## a-MgSiO<sub>3</sub>, reaction Mg-O + HCl → Mg-Cl + H-O of one molecule with one Mg-O bond, site: one bond selected for low TS energy, length: 1.91 Å, attacked Mg neighbours: 5 O, leaving O neighbours: 1 Si + 2 Mg, angles to the bond at O: 88°, 170°
r²SCAN on r²SCAN+rVV10 geometries results
remark: the same calculation in r2SCAN+rVV10 missed its lab check on reaction energies; a learned potential made the glass; other bonds change too; the search is unsure in glasses with a metal; the molecule falls apart with no barrier; the attacked bond doesn't fully break
E(product) − E(empty glass) − E(free molecule): -1.00 eV

## a free-standing (211) film of 5 cation layers cut from antipolar orthorhombic (Pbca) Hf0.5Zr0.5O2, indexed on a 10.0 × 5.2 × 5.1 Å cell, Hf and Zr in alternate planes, at +3% biaxial strain, bare
r²SCAN+rVV10 results
remark: the same calculation in HSE06 missed its lab check; it may have no barrier to the lower form; only metastable; the k-mesh can miss a band edge
ionization energy from the bulk VBM at the surface with the higher vacuum level: 6.91 eV
IE from the bulk valence band edge (lower-E<sub>vac</sub> face): 6.83 eV

## HfO<sub>2</sub> (space group Pca2<sub>1</sub>), complex formed by a substitutional Mg impurity at the Hf site and a substitutional Sc impurity at the Hf site (MgHf–ScHf), charge 0, spin 1/2, about C1 symmetry, nucleus: O with 2 Hf at 2.05 to 2.07 Å and 1 Sc at 2.16 Å, 2.67 Å from the atom with the most spin
HSE06 results
remark: a lower, rearranged state exists; the electron may be partly the host's own
integrated p spin density inside the atomic PAW sphere: 0.042 electrons

## 1L SnGeSeTe (SnS-type, top Ge/Se, bottom Sn/Te), paraelectric phase, on the ferroelectric lattice
HSE06 on r²SCAN+rVV10 geometries results
remark: not checked against measurements
E − E<sub>polar</sub>: 437.54 meV per 4-atom cell

## amorphous indium gallium zinc oxide with an atomic ratio of In:Ga:Zn = 1:3:2, Zn atom (bonded to 5 O; 3.53 Å from the defect) at an O vacancy (charge 0; the missing O was bonded to 2 Ga and 1 Zn; nearest metals Ga at 1.5 Å, Ga at 1.6 Å, Zn at 1.9 Å, Ga at 3.5 Å and Zn at 3.5 Å)
LAK on r²SCAN geometries results
remark: such values missed their lab check; a learned potential made the glass
⁶⁷Zn quadrupole coupling C_Q (eQV_zz/h): -24.8 MHz

## O vacancy close to the o-HfO<sub>2</sub>(100)/a-Al<sub>2</sub>O<sub>3</sub> heterointerface, d = 1.3 Å from interface 1 into a-Al<sub>2</sub>O<sub>3</sub>, local coordination 3 × Al
HISS results
remark: one site in one model; a metastable level in HSE06; includes a wider rearrangement of the stack; not converged with the cell's size; a lower structure may be missing; the same calculation in HSE06 missed its lab check
trap energy above the o-HfO<sub>2</sub> valence band maximum, +2/+1 transition: 5.24 eV

## amorphous Ga-Zn mixed oxide with a molar Ga-to-Zn ratio of 1:1, O atom (neighbours Ga at 1.83 Å (which has 4 O), Zn at 1.94 Å (4 O), Zn at 2.01 Å (5 O); 1.5 Å from the defect) at an O vacancy (charge +2; the missing O was bonded to 4 Zn; nearest metals Zn at 1.8 Å, Zn at 2.1 Å, Zn at 2.4 Å, Zn at 2.5 Å and Ga at 3.0 Å)
r²SCAN with a full core hole results
remark: such values missed their lab check; a learned potential made the glass
O K-edge absorption onset shift relative to the same atom without the defect: 0.19 eV
O K-edge absorption centroid shift relative to the same atom without the defect: 0.25 eV

## (CH<sub>3</sub>)<sub>3</sub>CNH<sub>2</sub>* → CH<sub>3</sub>C(CH<sub>2</sub>)(CH<sub>3</sub>)NH<sub>2</sub>* + H* on Rh(111) at a MeCp precoverage of 1.9 nm⁻², 1.57 nm² surface supercell
rev-vdW-DF2 results
d(C–H) at the transition state for the bond being cleaved: 1.54 Å
ν‡ (magnitude of the imaginary frequency, fixed slab): 953 1/cm
q<sub>ads</sub>(TS), net Bader charge: 0.05 e
E<sub>ZPE</sub>(TS) − E<sub>ZPE</sub>(IS): -0.15 eV

## amorphous SiO2 with 4.1 OH per nm², band of the Hf-O stretch of O bonded to C and Hf (mixed with the O-C stretch of CH3 bonded to O; one mode per cell) at the reacting site after the step O-H* + O-Hf(OMe)3* → (O)2Hf(OMe)2* + MeOH (earlier: Hf(OMe)4 monomer binds at O-H and loses OMe as MeOH), 1.5 nm² cell
PBEsol results
remark: not checked against measurements; one small patch, and a learned potential made the glass; the product may have lower forms; rough, from few k-points
sum of the two in-plane components of the infrared intensity per cell: 2.1 km/mol

## reorganized form of the bare monoclinic ZrO<sub>2</sub> (001) facet after HF adsorption to a coverage of 16.8 nm⁻², removal of one surface atom as ZrF4(g), surface unit cell of 1.07 nm²
RPBE//r²SCAN+rVV10 results
remark: not checked against measurements; a rebuilt layer, which a real surface needn't reach; an upper bound
energy of removal at the most favourable site found, using surface ligands where any are needed: 0.87 eV

## amorphous In-Ga mixed oxide with a molar In-to-Ga ratio of 2:1, Ga atom (bonded to 5 O; 2.91 Å from the defect) at interstitial H (charge -1; as H on metal; nearest metals Ga at 1.8 Å, In at 1.9 Å, Ga at 2.5 Å, Ga at 2.9 Å and Ga at 3.1 Å)
HSE06 on r²SCAN geometries results
remark: such values missed their lab check; a learned potential made the glass; usually not the lowest form at this charge
C_Q(⁷¹Ga): -12.6 MHz

## single Mo adatom at a close-packed step of Au(100)
PBEsol results
remark: the same calculation in r2SCAN+rVV10 missed its lab check on metal adatoms; the adatom is metastable, as it's lower once it enters or rearranges the surface
energy change on adsorbing a free atom at the step's foot (negative if bound): -4.006 eV

## the reaction SiHF3* → SiHF2* + F* on Co/Si-terminated CoSi2(110)
optB88-vdW//rev-vdW-DF2 results
remark: not checked against measurements
reaction energy for separately adsorbed reactants and products: -0.32 eV

## rutile GeO2 (space group P42/mnm), Al on Ge's site next to Ga on Ge's site, charge -1, spin 1/2, about Cs symmetry, nucleus: Ge with 6 O at 1.83 to 1.95 Å, 1.95 Å from the atom with the most spin
HSE06 results
germanium-73 quadrupole coupling constant (QCC): 22.9 MHz
η<sub>Q</sub>: 0.24
Voronoi atomic spin population ρ: -0.008 electrons
atomic s spin population ρ<sub>s</sub> (PAW sphere): -0.003 electrons
integrated p spin density inside the atomic PAW sphere: -0.007 electrons
d-projected spin magnetization within the atom's PAW sphere: -0.002 electrons

## GaP, complex formed by a P vacancy defect and a H interstitial defect (Vac<sub>P</sub>–H<sub>i</sub>), charge +1, spin 1/2, about Cs symmetry, nucleus: Ga with 1 H at 1.60 Å and 3 P at 2.35 to 2.36 Å, 3.91 Å from the atom with the most spin
HSE06 results
remark: this charge is never the stable one; the isotropic part lacks core polarization
principal value of A(⁶⁹Ga) closest to zero: 404 MHz
intermediate-magnitude principal value of the ⁶⁹Ga hyperfine tensor: 405 MHz
principal value of A(⁶⁹Ga) with the greatest magnitude: 457 MHz

## reduced-density amorphous InGaZnO<sub>4</sub> (ρ = 5.24 g cm⁻³), O atom (neighbours Zn at 1.87 Å (which has 4 O), In at 2.00 Å (4 O), In at 2.16 Å (6 O)), no defects, quench #7, broadening = 1 eV, energy calibrated to expt. ZnO peak
LAK with a full core hole on r²SCAN geometries results
remark: such values missed their lab check; a learned potential made the glass
O K-edge XANES onset energy at σ = 0.25 Mb: 530.73 eV
normalized first moment of the O K-edge XAS spectrum over 528–548 eV: 538.46 eV
energy of the 1st of 4 peaks in the oxygen K-edge X-ray absorption spectrum: 531.7 eV
O K-edge XAS peak position (peak 2 of 4): 534.8 eV
photon energy at the 3rd of 4 O K-edge absorption maxima: 538.6 eV
O K-edge XAS peak position (4th of 4 peaks): 545.6 eV

## 4H-SiC, complex formed by antisite Si on the C sublattice and antisite Si on the C sublattice (SiC–SiC), global-minimum configuration found for each charge state
HSE06 results
remark: not checked against measurements
lowest principal value of the force dipole tensor at defect charge q = +2, Fermi level at the top of the valence band (positive when it dilates the crystal): 16.3 eV
middle eigenvalue of the elastic dipole tensor, charge state +2, E<sub>F</sub> at the valence band maximum (positive for lattice expansion): 45.8 eV
P<sub>max</sub>(q = +2, E<sub>F</sub> = E<sub>VBM</sub>), largest eigenvalue of the elastic dipole tensor (positive = expansion): 52.8 eV

## In-substituted polar orthorhombic ZrO<sub>2</sub> with In on 6.25% of cation sites and 1.56% of the O sites vacant to compensate it, epitaxially strained to the (111) plane of the polar phase at -2% biaxial strain, in its own lowest-energy orientation, single Zr<sub>30</sub>In<sub>2</sub>O<sub>63</sub> SQS
HSE06 on r²SCAN+rVV10 geometries results
remark: not checked against measurements
relative energy (polar Pca2_1 film = 0): 0.1 meV per formula unit

## clean W(110) surface, C atom (in C4H10AlO; bonded to 3 H and Al) of the adsorbed product of the step AlMe2(OiPr) → AlMe(OiPr)* + Me*, adsorbed at a surface density of 0.88 × 10¹⁴ per cm²
r²SCAN+rVV10 results
remark: the product may have lower forms
C–H bond length: 1.09 Å
C–Al bond length: 1.96 Å
vertical offset Δz from the highest non-H atom of the pre-adsorption surface: 4.1 Å

## amorphous indium gallium zinc oxide with an atomic ratio of In:Ga:Zn = 5:1:3, O atom (bonded to 1 In and 3 Zn at 1.97 to 2.24 Å), quenched, defect-free, sample ID 5
LAK on r²SCAN geometries results
remark: such values missed their lab check; a learned potential made the glass
oxygen-17 quadrupolar coupling C_Q: 2.51 MHz

## bcc Mo Σ7(321)[-111] symmetric tilt GB with Mn solute, substitutional at Mo site, 2.69 solute atoms/nm²
PBEsol + Landauer transport results
remark: the same calculation in r2SCAN missed its lab check on pure metals' clean boundaries; the solute changed the boundary's structure; the functionals differ widely on the added resistance; what a magnetic solute adds depends strongly on the functional; the functionals differ on the solute's moment; may not be converged
specific resistance for spin-up electrons: 1.58 fΩ m²
spin-down channel area-specific resistance: 1.50 fΩ m²

## sublimation Al2(C6H15OSi)4H2(s) → Al2(C6H15OSi)4H2(g) (C6H15OSi has SMILES CC(C)(C)[Si](C)(C)[O-]), molecular crystal, space group Pbcn, 4 formula units per primitive cell
rev-vdW-DF2 results
remark: this method missed its lab check on differences between like compounds; this functional's sublimation energies depend on the pseudopotentials
sublimation energy at 0 K without ZPE: 160.9 kJ mol⁻¹
ΔH<sub>subl</sub> at 298 K (est., static energy less 2RT): 155.9 kJ mol⁻¹
negative of the intermolecular contribution to the lattice energy (−U<sub>inter</sub>): 171.2 kJ mol⁻¹
energy change on relaxing an isolated molecule from its crystal geometry: -10.3 kJ mol⁻¹

## polar Pca2₁ phase of HfO<sub>2</sub> with 3.12 cat.% Ba and 6.25 cat.% Ta, zero stress, single Hf<sub>29</sub>Ta<sub>2</sub>BaO<sub>64</sub> SQS, single domain, axis 1 ∥ long axis, axis 3 ∥ P (fluorite reference)
r2SCAN results
remark: not checked against measurements
piezoelectric stress coefficient e<sub>33</sub>: -1.38 C/m2
piezoelectric stress coefficient e<sub>31</sub>: -2.21 C/m2
piezoelectric stress coefficient e<sub>32</sub>: -1.53 C/m2
piezoelectric stress coefficient e<sub>15</sub>: -0.28 C/m2
piezoelectric stress coefficient e<sub>24</sub>: 0.72 C/m2

## Si, complex formed by a substitutional Bi atom and a substitutional S atom (BiSi–SSi), charge 0, spin 1/2, about Cs symmetry, nucleus: Si with 4 Si at 2.35 to 2.37 Å, 3.73 Å from the atom with the most spin, mean of 2 alike
r²SCAN on HSE06 geometries results
remark: probably depends on the cell's size; the isotropic part lacks core polarization
Fermi-contact hyperfine coupling a for silicon-29: -18.8 MHz
A<sub>dip</sub>(²⁹Si) (A∥ = A<sub>iso</sub> + 2A_dip): -1.01 MHz